Calculated properties

When gaseous Ir(CO)4 (name: tetracarbonyliridium) is calculated with ωB97X-D3(BJ), the zero-point energy is 0.893 eV.

We ran ωB97X-D3(BJ) on gaseous AuI⁻ (doublet, anion of: gold monoiodide) and found that its zero-point energy is 0.009 eV and its harmonic wavenumber is 149 cm-1.

We ran ωB97X-D3(BJ) on gaseous Nb(NH2)2⁻ (triplet, anion of: diamidoniobium) and found that its zero-point energy is 1.262 eV, its lowest harmonic wavenumber is 104 cm-1 and its highest harmonic wavenumber is 3673 cm-1.

We ran ωB97X-D3(BJ) on gaseous PCl⁻ (doublet, anion of: phosphorus monochloride) and found that its zero-point energy is 0.026 eV and its harmonic wavenumber is 425 cm-1.